Computed values

Compound & Space group & System & Method & Remark & Ionization potential (IP) [eV] \\
\hline
SnGeSb4Te8 & - & sheet & WC & - & 4.80 \\
monoclinic Cs$_{2}$AuCdO(010) & P2$_{1}$/m, No. 11 & d$_{slab}$ = 9.7 Å & HSE06 & - & 2.52 \\
monoclinic SbS$_{2}$ & C2/m, No. 12 & nanosheet, 2-layer & r²SCAN+D3(BJ) & doubtful & 5.33 \\
monoclinic HgZn$_{2}$S$_{3}$(110) & P2$_{1}$, No. 4 & d$_{slab}$ = 11.4 Å & PBEsol & - & 5.93 \\
scheelite-type LiBiF$_{4}$(001) & - & d$_{slab}$ = 11.2 Å & HSE06 & - & 8.77 \\
rhombohedral Li$_{6}$UO$_{6}$(10$\bar{1}$1) & R$\bar{3}$m, No. 166 & d$_{slab}$ = 15.5 Å & rVV10+SOC & - & 4.55 \\
monoclinic SnPtO$_{4}$ & C2/m, No. 12 & nanosheet, 2-layer & HSE06+D3 & - & 8.66 \\
monoclinic InGa$_{4}$NAs$_{4}$(010) & Cm, No. 8 & d$_{slab}$ = 3.9 Å & HSE06 & - & 5.80 \\